CdTiGa2 (P4/mmm) by r²SCAN -> calculated density 7.455 g cm⁻³, mean NN distance 2.850 Å, cell length a 4.115 Å, c lattice constant 3.943 Å, ⟨dNN⟩ (Cd site, 12-fold coordination) 2.870 Å
Ti4C3 (R-3m) by r²SCAN -> calculated density 4.681 g cm⁻³, mean NN distance 2.103 Å, cell length a 3.074 Å, c lattice constant 29.58 Å, mean first-shell distance at the Ti site 2.148 Å
BaSrAu2Sn (Imm2), ordering with Imm2 symmetry, 47% of pairs unlike by r²SCAN -> calculated density 8.472 g cm⁻³, mean NN distance 3.056 Å, cell length a 6.418 Å, length of lattice vector b 14.38 Å, c lattice constant 9.402 Å
Co2Pt3Ni2 (Cm) by r²SCAN -> calculated density 15.00 g cm⁻³, mean NN distance 2.545 Å, cell length a 8.710 Å, length of lattice vector b 2.676 Å, c lattice constant 7.820 Å, angle β between the conventional lattice vectors a and c 94.90 °
Sc2Sn2O7 (C2/m) by r²SCAN -> calculated density 4.579 g cm⁻³, mean NN distance 1.972 Å, cell length a 6.555 Å, length of lattice vector b 9.212 Å, c lattice constant 5.383 Å, angle β between the conventional lattice vectors a and c 101.4 °
Ca2Mo2NO5 (P4/mmm) by r²SCAN -> calculated density 5.041 g cm⁻³, mean NN distance 2.109 Å, cell length a 3.906 Å, c lattice constant 7.901 Å, ⟨dNN⟩ (Ca site, 12-fold coordination) 2.773 Å
Ti2TaGe3 (Cmmm) by r²SCAN -> calculated density 8.437 g cm⁻³, mean NN distance 2.612 Å, cell length a 4.727 Å, length of lattice vector b 10.99 Å, c lattice constant 3.747 Å, ⟨dNN⟩ (Ge site, 12-fold coordination) 2.876 Å
Ba2Mo3O8 (C2/m) by r²SCAN -> calculated density 5.631 g cm⁻³, mean NN distance 2.098 Å, cell length a 12.20 Å, length of lattice vector b 6.500 Å, c lattice constant 5.503 Å, angle β between the conventional lattice vectors a and c 111.1 °
BaZn (Pnma) by PBEsol -> calculated density 5.085 g cm⁻³, mean NN distance 2.939 Å, cell length a 9.376 Å, length of lattice vector b 4.598 Å, c lattice constant 6.142 Å, ⟨dNN⟩ (Zn site, 9-fold coordination) 3.309 Å
CdPb2ZnO4 (Imm2) by r2SCAN+rVV10 -> calculated density 7.646 g cm⁻³, mean NN distance 2.122 Å, cell length a 5.740 Å, length of lattice vector b 5.795 Å, c lattice constant 8.567 Å, ⟨dNN⟩ (Pb site, 4-fold coordination) 2.332 Å
Pt2NiPdSe8 (P-1) by r2SCAN+rVV10 -> calculated density 8.260 g cm⁻³, mean NN distance 2.451 Å, cell length a 6.234 Å, length of lattice vector b 6.260 Å, c lattice constant 7.420 Å, ⟨dNN⟩ (Se site, 3-fold coordination) 2.488 Å
Ag2HgSiSeTe3 (Cm) by HSE06 -> calculated density 6.212 g cm⁻³, mean NN distance 2.528 Å, cell length a 8.910 Å, length of lattice vector b 8.769 Å, c lattice constant 7.580 Å, angle β between the conventional lattice vectors a and c 125.1 °
Au2SnBi (Pmmn) by r²SCAN -> calculated density 12.30 g cm⁻³, mean NN distance 2.861 Å, cell length a 4.409 Å, length of lattice vector b 5.589 Å, c lattice constant 7.907 Å, shortest Au–X distance (X any atom) 2.789 Å
TiFe3Cd2 (P4/mmm) by PBEsol -> calculated density 8.454 g cm⁻³, mean NN distance 2.615 Å, cell length a 3.025 Å, c lattice constant 9.452 Å, ⟨dNN⟩ (Cd site, 8-fold coordination) 2.746 Å
cubic potassium zinc trifluoride, biaxial ε∥ = +2.4%, (110) plane by PBEsol -> calculated density 3.906 g cm⁻³, mean NN distance 2.198 Å, min. K–1NN distance 2.811 Å, distance from K to its farthest first-shell neighbor 2.938 Å, out-of-plane strain normal to (110) -2.044 % [experimental value: unstrained KZnF3 (perovskite, Pm-3m): density 4.02 g/cm³]
Ti4NiRh (P4/mmm) by r²SCAN -> calculated density 6.559 g cm⁻³, mean NN distance 2.646 Å, cell length a 3.030 Å, c lattice constant 9.735 Å, ⟨dNN⟩ (Ni site, 8-fold coordination) 2.617 Å
SnF4 (stannic fluoride) (C2/c) by r2SCAN+D3(BJ) -> calculated density 5.918 g cm⁻³, mean NN distance 2.014 Å, cell length a 6.583 Å, c lattice constant 6.835 Å, angle β between the conventional lattice vectors a and c 93.82 °, ⟨dNN⟩ (Sn site, 4-fold coordination) 2.015 Å [experimental value: SnF4 (I4/mmm): density 4.975 g/cm³]
Ag2ZnGeSe3Te (Cm) by r²SCAN -> calculated density 5.699 g cm⁻³, mean NN distance 2.493 Å, cell length a 8.235 Å, length of lattice vector b 8.045 Å, c lattice constant 7.521 Å, angle β between the conventional lattice vectors a and c 122.9 °
Nb8AlCr3Mo4 (Pm-3m) by r²SCAN -> calculated density 8.489 g cm⁻³, mean NN distance 2.726 Å, cell length a 6.352 Å, ⟨dNN⟩ (Cr site, 8-fold coordination) 2.735 Å
La2Sc3LuO9 (P3m1) by HSE06 -> calculated density 6.177 g cm⁻³, mean NN distance 2.215 Å, cell length a 3.623 Å, c lattice constant 17.30 Å, mean first-shell distance at the Sc site 2.251 Å
CuMo7 (P4/mmm) by r²SCAN -> calculated density 9.950 g cm⁻³, mean NN distance 2.702 Å, cell length a 4.425 Å, c lattice constant 6.265 Å, ⟨dNN⟩ (Cu site, 8-fold coordination) 2.730 Å
Ca4As2HBr (R3m), ordering with R3m symmetry, 20% of pairs unlike by r²SCAN -> calculated density 3.118 g cm⁻³, mean NN distance 2.824 Å
SnI2 (Pnma) by r2SCAN+rVV10 -> calculated density 5.201 g cm⁻³, mean NN distance 3.019 Å, cell length a 8.540 Å, length of lattice vector b 4.399 Å, c lattice constant 12.66 Å, mean first-shell distance at the I site 3.061 Å [experimental value: SnI2 (monoclinic, C2/m): density 5.285 g/cm³ (298 K)]
Ta2AlWN2 (P21/m) by r²SCAN -> calculated density 13.47 g cm⁻³, mean NN distance 2.225 Å, cell length a 5.939 Å, length of lattice vector b 3.098 Å, c lattice constant 8.048 Å, angle β between the conventional lattice vectors a and c 90.36 °